Task: estimate the r2SCAN+rVV10 result for Ga_1 on clean AlN(101̄0).
Answer: distance to the nearest N atom (at the easiest hop's saddle) 2.35 Å, height above the clean surface's outermost atom (at the easiest hop's saddle) 1.82 Å, Bader charge (at the easiest hop's saddle) 0.23 e and magnitude of its Hirshfeld spin moment (at the easiest hop's saddle) 0.36 μB

Task: estimate the r2SCAN+rVV10 result for a single Al atom adsorbed on the pristine β-Si₃N₄(0001) surface (remark: it lies within the top layers, so is no ordinary adatom; the surface is metastable, as it has a lower form).
Answer: distance to the nearest N atom (at its lowest site) 1.87 Å, height above the clean surface's outermost atom (at its lowest site) -0.26 Å, Bader charge (at its lowest site) 2.46 e and magnitude of its Hirshfeld spin moment (at its lowest site) 0.09 μB

Task: estimate the rev-vdW-DF2 result for a single Ga atom adsorbed on the pristine β-Mo₂N(001) surface.
Answer: distance to the nearest N atom (at the easiest hop's saddle) 2.33 Å, height above the clean surface's outermost atom (at the easiest hop's saddle) 1.85 Å, Bader charge (at the easiest hop's saddle) 0.12 e and magnitude of its Hirshfeld spin moment (at the easiest hop's saddle) 0.00 μB

Task: estimate the rev-vdW-DF2 result for an isolated Zr adatom on the clean (001) surface of tetragonal β-Mo₂N-type W₂N (remark: the surface is metastable, as it has a lower form).
Answer: distance to the nearest N atom (at its lowest site) 2.06 Å, height above the clean surface's outermost atom (at its lowest site) 1.67 Å, Bader charge (at its lowest site) 0.91 e and magnitude of its Hirshfeld spin moment (at its lowest site) 0.00 μB